Computed values

Calculations on Ba$_2$InO$_3$F in P4/nmm, tetragonal with DFT-r2SCAN yield a band-gap shift per unit pressure of 59.8 meV/GPa, a theoretical volume deformation potential of the band gap a$_V$ of -5.40 eV, a theoretical change in the smallest direct energy gap per unit volumetric strain of -7.40 eV and a bulk modulus of elasticity of 90.3 GPa.